Simulation summary

We ran r2SCAN on an O atom (bonded to 1 In and 2 Ga; 2.89 Å from the defect) at an O vacancy (charge +2; the missing O was bonded to 2 In and 1 Ga; nearest metals In at 2.3 Å, Ga at 2.9 Å, In at 3.0 Å, Ga at 3.7 Å and Ga at 3.8 Å) in glassy InGaZnO4 (remark: such values missed their lab check; a learned potential made the glass) and found that its oxygen-17 quadrupolar coupling C_Q is 4.59 MHz and its asymmetry parameter η of the electric field gradient tensor is 0.17.
We ran r2SCAN molecular dynamics on the recoil ejection of Si from the surface of bare Si0.5Ge0.5(100), with buckled dimers (p(2×2)) (kick along the outward normal to the Si atom, which has 2 Si-Ge and 1 Si-Si bonds to the surface and lies 0.90 Å below the highest atom, 1.22 nm² cell at 0 K) (remark: not checked against measurements) and found that its recoil ejection threshold is 6.54 eV and its E_th(recoil)/E_removal(frozen atoms) is 1.08.
We ran HSE06 ΔSCF on r2SCAN geometries on a S-for-N substitution in beta-trisilicon tetranitride (charge -3, on the N site with 3 Si at 1.73 to 1.74 Å, atom: Si with 3 N at 1.98 to 1.99 Å, 1 S at 2.20 Å and 2 Si at 2.45 Å, 1.2 Å from the defect) (remark: such values missed their lab check; the frozen core may make Si's shifts 10 to 20% too large) and found that its change in silicon 2p binding energy from its perfect-crystal value is -2.56 eV.
We ran r2SCAN with a full core hole on an O atom (neighbours In at 2.08 Å (which has 5 O), Ga at 2.11 Å (5 O), In at 2.18 Å (5 O), In at 2.25 Å (6 O)) in amorphous In-Ga-Zn oxide (In:Ga:Zn = 2:1:2) (defect-free, quenched sample 3, 1 eV broadening, energy scale calibrated to ZnO's measured peak) (remark: such values missed their lab check; a learned potential made the glass) and found that its O K-edge absorption threshold (taken at a cross-section of 0.25 Mb) is 531.48 eV, its E_centroid (O K-edge XAS, 528–548 eV) is 538.18 eV, its X-ray absorption peak energy E_p (O K edge, 1st of 2 peaks) is 532.7 eV and its O K-edge NEXAFS peak energy (2nd peak out of 2) is 539.8 eV.
When a Cr interstitial defect in wurtzite gallium mononitride (Δμ_i = 0 for all elements, relative to the elemental phases) is calculated with r2SCAN with HSE06 band edges (remark: a lower state may be missing; an unsure finite-size correction; not checked against measurements), the defect formation energy at mid-gap is 4.60 eV and the thermodynamically stable charge state at E_F = E_VBM + E_g/2 is 3 e.
When an O atom (bonded to 4 In; 3.02 Å from the defect) at interstitial H (charge -1; as H on metal; nearest metals In at 2.0 Å, In at 2.0 Å, In at 2.7 Å, In at 3.1 Å and In at 3.2 Å) in amorphous InZnO_x (In/Zn = 5/1) is calculated with LAK on r2SCAN geometries (remark: such values missed their lab check; a learned potential made the glass; usually not the lowest form at this charge; includes a lasting rearrangement of the glass), the oxygen-17 quadrupolar coupling C_Q is 1.72 MHz.
We ran r2SCAN on a F-for-O substitution next to a N-for-O substitution in monoclinic gallium sesquioxide (charge state 0, at two O sites coordinated by 3 Ga at 1.84–1.94 Å and 4 Ga at 1.87–2.07 Å, respectively) and found that its q_Bader(Ga) averaged over 2 atoms 1.6 Å from the defect center is 1.93 e, its q_Bader(O) averaged over 2 atoms 2.5 Å from the defect center is -1.31 e, its q_Bader(O) averaged over 2 atoms 2.6 Å from the defect center is -1.30 e, its q_Bader(Ga) for one atom 2.6 Å from the defect center is 1.94 e, its Bader charge of one Ga atom 3.1 Å from the defect center (lower value of the 2 types at that distance) is 1.83 e and its partial charge q from Bader analysis of one Ga atom 3.1 Å away from the defect center, the higher in signed value of 2 types there is 1.94 e.
When methoxo(methyl)bis(methylcyclopentadienyl)hafnium adsorbed on a full inhibitor layer of butanethiol (bound by BuSH + OH* → C4H9S* + H2O; 3.3 per nm²), less one molecule per cell, on amorphous HfO2 surface with an OH density of 6.7 nm⁻² (A = 1.19 nm² per cell) is calculated with HSE06-D3(BJ)//r2SCAN+rVV10 (remark: not checked against measurements; one patch of a glass that a learned potential made), the E_ads of the molecule (negative = bound) is -1.01 eV.
When an isolated neutral Al–Pb atom pair (lowest state found, referenced to the free atoms) is calculated with scalar-relativistic CCSD(T) (remark: not checked against measurements; lacks spin-orbit coupling, which matters here), the pair potential V(r) at r = 1.6 Å is 11.50 eV, the pair potential V(r) at r = 1.8 Å is 4.510 eV, the pair potential V(r) at r = 2 Å is 1.081 eV, the pair potential V(r) at r = 2.2 Å is -0.704 eV and the pair potential V(r) at r = 2.4 Å is -1.628 eV.
When AlB2-type scandium diboride is calculated with RPBE//rev-vdW-DF2 (remark: not checked against measurements), the ΔG_f(200 °C), harmonic approximation is -0.807 eV/atom, the ΔG_f(300 °C), harmonic approximation is -0.804 eV/atom and the ΔG_f(400 °C), harmonic approximation is -0.800 eV/atom.
When a Si self-interstitial in palladium monosilicide (space group #62) is calculated with RPBE (remark: the same calculation in r2SCAN missed its lab check on diffusion in compounds; its lowest form is Si on Pd's site plus Pd interstitial; a lower path may exist), the migration energy along a is 0.91 eV, the diffusion activation energy Q along the a axis, defect formation plus migration, stoichiometric composition at 300 °C is 3.12 eV and the activation energy for a-axis migration, measured from the lowest-lying metastable configuration on the path is 0.34 eV.
When the aqueous cleavage of the Si-Si bond of SiH2-Si on an edge of a ten-atom cage cut from silicon and capped with H, as on a (100) face (a cluster model of silicon) by HF (3 further explicit waters, etchant at 1 mol/L, direct path with no adduct) is calculated with ωB97M-V/C-PCM//B3LYP-D4 (remark: this method missed its lab check), the Gibbs free energy of activation ΔG‡ at 25 °C for the greatest climb from the reactants or any previously reached minimum is 119.1 kJ mol⁻¹ and the per-bond log10 TST rate (rate in s⁻¹) for 1 M etchant at T = 25 °C is -8.1.
We ran rev-vdW-DF2//r2SCAN+rVV10 on the removal of one surface atom as Ni(g) on initially clean Ni(111) after adsorption of 6.4 Cl atoms per nm² (surface area of 0.62 nm² per cell) (remark: not checked against measurements; an upper bound; its electronic state is in doubt) and found that its E_rem, lowest value among the sites found, any ligands sourced from the surface is 5.50 eV.
When the Σ75 (7-51)[11-2] symmetric tilt grain boundary in rock-salt TiN is calculated with r2SCAN (remark: not checked against measurements), the work of separation of the interface is 3.16 J/m2.
We ran transition-state theory on r2SCAN+rVV10 (no better than guessing on published processes) on the initial uptake of triethylaluminium after the inhibitor aniline (100 Pa; a layer with a one-molecule gap in each cell wherever it stays) on clean W(110) vs. a-Si3N4, σ(NH2) = 4.3 nm⁻², σ(NH) = 4.3 nm⁻² (P_prec = 10 Pa) (remark: this method missed its lab check on sticking probabilities; first steps on ideal surfaces, not a film's selectivity; one patch of a glass that a learned potential made; the slab has a lower form; this approach missed its lab check on selectivity; uptake on W(110) may be too high) and found that its log10 of the ratio of the uptake rate on W(110) to that on Si3N4 at 150 °C is 0.0, its log10 of the ratio of the uptake rate on W(110) to that on Si3N4 at 250 °C is 0.1 and its log10 of the ratio of the uptake rate on W(110) to that on Si3N4 at 350 °C is 0.6.
When Li and Si co-doped wurtzite GaN (2.08% and 4.17% of cation sites, respectively) (fully relaxed, single Ga45Si2LiN48 SQS) is calculated with HSE06 (remark: not checked against measurements), the piezoelectrically stiffened longitudinal sound velocity along the c axis is 8.20 km/s.
We ran r2SCAN+rVV10 on the band of the antisymmetric Hf-Cl stretch of Cl bonded to Hf (one mode per cell) at the reacting site before the step O-HfCl3* + H2S → O-HfCl2(SH)* + HCl (earlier: HfCl4 binds at O-H and loses Cl as HCl) on α-cristobalite SiO2(101) surface with 4.9 single silanol groups per nm² (in-plane cell area of 1.6 nm²) (remark: such values missed their lab check in r2SCAN+rVV10; less sure, as it couples to atoms that were held) and found that its ω_harm is 355 cm⁻¹ and its harmonic frequency ω of the deuterated analog (D for H) is 353 cm⁻¹.
When the gas-phase reaction NbCl5(NMe3) → NbCl5 + NMe3 is calculated with a collision-limit estimate on CCSD(T)//PBE0-D3(BJ) (remark: not checked against measurements), the log10 of an upper bound on the high-pressure rate constant in s⁻¹ at 200 °C is 8.1, the log10 of an upper bound on the high-pressure rate constant in s⁻¹ at 300 °C is 10.0 and the log10 of an upper bound on the high-pressure rate constant in s⁻¹ at 400 °C is 11.3.
When indium-doped wurtzite GaN (50% of cation sites) (cell relaxed to zero stress, single Ga24In24N48 SQS, lowest-energy polarization inversion path found with no imposed uniformity, 48 f.u.) is calculated with r2SCAN (remark: not checked against measurements), the barrier height for polarization switching is 95.8 meV per formula unit.
When the reaction Mo(Cp)* → Mo(cyclo[CCHCHCHCH])* + H* on Si-terminated Mo3Si(110) is calculated with r2SCAN+rVV10//rev-vdW-DF2 (remark: the same calculation in rev-vdW-DF2 missed its lab check), the reaction barrier measured from the adsorbed reactant is 1.70 eV.
We ran detailed balance with unit sticking on optB88-vdW//rev-vdW-DF2 on HCl adsorbed on the (111) facet of CoSi2 with Si as the terminating layer (remark: the same calculation in rev-vdW-DF2 missed its lab check on binding energies) and found that its log10 of the desorption rate constant in s⁻¹ at 200 °C is 11.6, its log10 of the desorption rate constant in s⁻¹ at 300 °C is 12.0 and its log10 of the desorption rate constant in s⁻¹ at 400 °C is 12.2.
We ran harmonic transition-state theory on rev-vdW-DF2 on the reaction C2H6* → 2 CH3* on Mo/N-terminated β-Mo2N(001) (remark: this method missed its lab check on barriers) and found that its base-10 logarithm of the forward reaction rate constant in s⁻¹ at 200 °C is -11.2, its base-10 logarithm of the forward reaction rate constant in s⁻¹ at 300 °C is -7.2, its base-10 logarithm of the forward reaction rate constant in s⁻¹ at 400 °C is -4.3, its base-10 logarithm of the per-site reverse rate constant in s⁻¹ at 300 °C and unit coverages is -7.5 and its log10 of the reactive uptake coefficient per gas-surface collision at T = 300 °C is -19.2.
When an O atom (in C9H21O6Ti; bonded to C and Ti; accepting an H bond from O; one of 3 alike) of the adsorbed product of the step O-Ti(OiPr)3* + O3 → O-Ti(OiPr)2(OCMe2-OOOH)* (earlier: Ti(OiPr)4 binds at O-H and loses OiPr as iPrOH) on hydroxylated anatase TiO2(001) at a terminal OH coverage of 4.7 nm⁻² (adsorbed at an areal density of 0.78/nm²) is calculated with PBEsol ΔSCF on r2SCAN+rVV10 geometries (remark: not checked against measurements; the real surface's full reconstruction is left out; the product may have lower forms), the core-level O 1s binding-energy shift (relative to O bonded to C and Ti in gaseous Ti(OiPr)4) is -0.28 eV.
We ran r2SCAN on r2SCAN+rVV10 geometries on a surface Mo atom (bonded to O and 10 Mo, and to Cl of the adsorbate; 1.1 Å below the adsorbate-free surface's top heavy atom; one of 4 alike) beside reacted Si2Cl6 (split into Cl4Si2 (on O) and 2 × Cl (on Mo)) on Mo(110), with half a layer of O in threefold hollows (2×1) (coverage 0.89 per nm²) (remark: other products may be lower) and found that its ground-state partial charge on Mo from Bader analysis is 0.51 e, its final-state partial charge on Mo from Bader analysis, including the charge of the core hole is 0.06 e and its initial-state Mo 3d5/2 CLS range over like atoms (max − min) is 0.14 eV.
When the CH3OH* fragmentation step giving CH3* + OH* on an Ru(10-15) slab is calculated with harmonic transition-state theory on rev-vdW-DF2 (remark: this method missed its lab check on barriers; a lower path, on which other bonds change too, may exist), the base-10 logarithm of the forward reaction rate constant in s⁻¹ at 200 °C is 1.6, the base-10 logarithm of the forward reaction rate constant in s⁻¹ at 300 °C is 3.5, the base-10 logarithm of the forward reaction rate constant in s⁻¹ at 400 °C is 4.9, the base-10 logarithm of the per-site reverse rate constant in s⁻¹ at 300 °C and unit coverages is -9.1 and the log10 of the reactive uptake coefficient per gas-surface collision at T = 300 °C is -4.1.
We ran CCSD(T)//ωB97X-D3(BJ) on the gas-phase protolysis ScCl3 + (CH3)3CNH2 → Sc((CH3)3CNH)Cl2 + HCl (remark: the same calculation in ωB97M-V missed its lab check on transition metals' reaction enthalpies) and found that its ΔH_rxn at 298 K is 75.3 kJ mol⁻¹.
We ran ωB97M-V//ωB97X-D3(BJ) on the gas-phase dissociation RhCl2(NH2)⁺ → RhCl(NH2)⁺ + Cl (remark: not checked against measurements) and found that its dissociation energy D_0 is 2.17 eV.
We ran ωB97M-V without VV10//ωB97X-D3(BJ) on gaseous HNO (name: nitroxyl) and found that its μ is 1.68 D.
When Li2AgSn (space group #216) is calculated with r2SCAN + Boltzmann transport with electron-phonon scattering (remark: this method missed its lab check), the ρ_ph(295 K) is 8.99 micro-ohm cm and the λ_mfp at 295 K, from ρλ/ρ_e-ph is 13.5 nm.
We ran r2SCAN+rVV10//rev-vdW-DF2 on the reaction RhO(cod)* → RhO* + cod* on Rh(111) (cod: 1,5-cyclooctadiene) (remark: this method puts whole depositions too far uphill; the slab's lower magnetic state isn't used) and found that its reaction energy with each species adsorbed separately is 0.95 eV.
When an O atom (bonded to 2 In and 1 Ga; 3.18 Å from the defect) at an O vacancy (charge +2; the missing O was bonded to 2 In and 1 Ga; nearest metals In at 2.2 Å, Ga at 2.3 Å, In at 2.6 Å, In at 3.0 Å and Ga at 3.4 Å) in amorphous In-Ga-Zn-O (In:Ga:Zn = 3:2:1) is calculated with HSE06 on r2SCAN geometries (remark: such values missed their lab check; a learned potential made the glass), the oxygen-17 quadrupolar coupling C_Q is 4.38 MHz.
We ran HSE06 on interstitial C near the SiO2/4H-SiC interfaces on both polar faces (2.4 Å into the 4H-SiC from interface 2, the C face, (000-1), of 4H-SiC against SiO2, bonded to 2 C at charge +2, bonded to 2 C + 2 Si at charge -2) (remark: one site in one model; this method missed its lab check) and found that its Franck–Condon level for +1 → 0 above the valence band top of 4H-SiC is 2.28 eV, its reorganisation energy released in charge state 0 after vertical charge transition from +1 is 0.93 eV, its Franck–Condon level for 0 → +1 above the valence band top of 4H-SiC is 0.60 eV, its reorganisation energy released in charge state +1 after vertical charge transition from 0 is 0.75 eV and its mass-weighted atomic displacement on charge capture or emission, ΔQ (+1/0) is 1.6 amu^½ Å.